Computed values

BaSi6 (Cmcm) was studied in DFT-r2SCAN, where its formation energy equals -0.09 eV/atom.
In experiments on VKO3 (orthorhombic, Pbcm), the formation enthalpy is -1170 kJ/mol. VKO3 (Ima2) was studied in r²SCAN+rVV10, where its formation energy equals -2.53 eV/atom.
LiNbNi2As2 (I-42d) (no spin) was studied in DFT-r2SCAN, where its formation energy equals -0.61 eV/atom.
Ti3B2S2 (P-6m2) was studied in DFT-PBE, where its formation energy equals -1.28 eV/atom.
shandite Pb2Ni3S2 was studied in DFT-r2SCAN, where its formation energy equals -0.38 eV/atom.
YOBr (P4/nmm) was studied in r²SCAN+rVV10, where its formation energy equals -3.27 eV/atom.
YbSiH6 (C2/c) was studied in DFT-PBE, where its formation energy equals -0.14 eV/atom.
CrMnCsI6 (Cmcm) was studied in DFT-r2SCAN, where its formation energy equals -0.73 eV/atom.
Within r²SCAN+U+rVV10, CsCrWCl6 (Cm) is found to have a formation energy of -1.44 eV/atom.
Within DFT-r2SCAN, SnNaS2 (R-3m) is found to have a formation energy of -0.81 eV/atom.
LiCs2BS3 (Pc) was studied in DFT-PBE, where its formation energy equals -1.06 eV/atom.
NiYO3 (Pm-3m) was studied in PBE+U, where its formation energy equals -2.14 eV/atom.